Computed values

With GLLB-SC, we obtain for zinc-blende ZnSe (space group F-43m) (+1.2% uniaxial strain along [110]) a hole mass (harmonic mean over directions) of 0.272 m_e. When unstrained ZnSe (zincblende, F-43m) is measured, the hole mass is 0.6 m_e. Calculations on tetragonal ordered Ge$_{0.5}$Si$_{0.5}$O$_2$ (space group I$\bar{4}$, no. 82) with PW91 (remark: doubtful) yield a hole mass (harmonic mean over directions) of 5.825 m_e. Calculations on cubic ordered LiTa$_{0.5}$Nb$_{0.5}$O$_3$ (space group Fm$\bar{3}$m, no. 225) (at p = 2.5 GPa) with r2SCAN (remark: doubtful) yield a hole mass (harmonic mean over directions) of 1.595 m_e. Calculations on a sheet of WMoS4 with PBE (remark: doubtful) yield a hole mass (harmonic mean over directions) of 0.485 m_e. With PBEsol, we obtain for tetragonal ordered Cd$_{0.5}$Zn$_{0.5}$Te (space group P$\bar{4}$m2, no. 115) a hole mass (harmonic mean over directions) of 0.156 m_e. With LDA, we obtain for BaPbZr2O6 (space group P4/mmm) (-1.5% uniaxial strain along [110]) (remark: doubtful) a hole mass (harmonic mean over directions) of 1.473 m_e. Calculations on a two-dimensional structure of Sn$_3$V$_2$O$_8$ (biaxially strained in plane by +2.4%) with PBEsol yield a hole mass (harmonic mean over directions) of 1.365 m_e. Calculations on hexagonal yttrium oxide sulfide (space group P$\bar{3}$m1, no. 164) ((11$\bar{2}$0) biaxial strain, ε = +1%) with LDA yield a hole mass (harmonic mean over directions) of 0.913 m_e. Calculations on tetragonal ordered Ge$_{0.2}$Si$_{0.8}$C (space group I$\bar{4}$m2, no. 119) (ε_[110] = +1.2%, uniaxial) with PBEsol (remark: doubtful) yield a hole mass (harmonic mean over directions) of 0.461 m_e. Calculations on rhombohedral zinc dichloride (ZnCl$_2$) (space group R$\bar{3}$m, no. 166) (constrained to the MnCl$_2$ lattice) with mBJ (remark: doubtful) yield a hole mass (harmonic mean over directions) of 2.198 m_e. With LDA (VWN), we obtain for rhombohedral lithium indium oxide (LiInO$_2$) (space group R$\bar{3}$m, no. 166) (remark: doubtful) a hole mass (harmonic mean over directions) of 1.156 m_e. Calculations on cubic perovskite lead titanium oxide with LDA yield a hole mass (harmonic mean over directions) of 0.398 m_e. With PBE, we obtain for rhombohedral Mg$_6$ZnS$_7$ (space group R$\bar{3}$m, no. 166) a hole mass (harmonic mean over directions) of 0.861 m_e. Calculations on monoclinic ordered Sn$_{0.5}$Ge$_{0.5}$C (space group Cm, no. 8) ((001)-plane biaxial strain: +1%, cell clamped out of plane) with r2SCAN yield a hole mass (harmonic mean over directions) of 0.361 m_e, an energy relative to the unstrained cell of 3.466 meV/atom and a mean in-plane stress, positive in tension of 4.088 GPa. With PBEsol, we obtain for Ga5AlAs6 (space group P3m1) a hole mass (harmonic mean over directions) of 0.104 m_e. With PBE, we obtain for trigonal YGa$_2$Al$_3$N$_6$ (space group P3m1, no. 156) ((11$\bar{2}$0) biaxial strain, ε = +3%) a hole mass (harmonic mean over directions) of 0.517 m_e, an energy relative to the unstrained cell of 22.14 meV/atom and a mean in-plane stress, positive in tension of 9.602 GPa.